Calculated properties

compound  system  theory  remark  result
α-cristobalite SiO2(101) with 4.9 Si-CH3 per nm²  etch step (*O)3Si(CH3) + HF(g) + NH3(g) → (*O)3SiF + CH4(g) + NH3(g) (HF replacing CH3, with NH3 as the proton's relay), supercell cross-section 1.63 nm²  transition-state theory on rev-vdW-DF2//r2SCAN+rVV10  r2SCAN+rVV10 missed its lab check on barriers  log10 of the forward rate constant (s⁻¹) at 25 °C, starting from the adsorbed reactant -13.1; log10 of the forward rate constant (s⁻¹) at 250 °C, starting from the adsorbed reactant -2.4; log10 of the forward rate constant (s⁻¹) at 600 °C, starting from the adsorbed reactant 3.3
m-HfO2(001), aminated, with bridging NH2 and bridging OH densities of 3.8 and 3.8 per nm² respectively  band of the O-H stretch of hydrogen-bonded OH bonded to two Hf (3 modes per cell) at the reacting site before the step N-H* + MoO2Cl2 → N-MoO2Cl* + HCl, supercell cross-section 1.1 nm²  rev-vdW-DF2  not checked against measurements  IR intensity per cell with the field normal to the surface 3.7 km/mol